Calculated properties

Hg₃SO₆ in P3₁21, #152 / rev-vdW-DF2 / mean electron effective mass 0.37 electron masses
monoclinic InSe in C2/m / PBE+D3(BJ) / mean electron effective mass 0.22 electron masses [measured: InSe (phase not stated): electron mass 0.143 m_e]
SnTi₂SrO₆ in P4/mmm, #123 / r²SCAN (remark: doubtful) / mean electron effective mass 0.65 electron masses
body-centered tetragonal zinc oxide, +3% (001) biaxial strain / GGA-PBE / mean electron effective mass 0.16 electron masses [measured: unstrained ZnO (phase not stated): electron mass 0.24 m_e (single crystal, bare mass, above LO phonon frequency, Faraday effect)]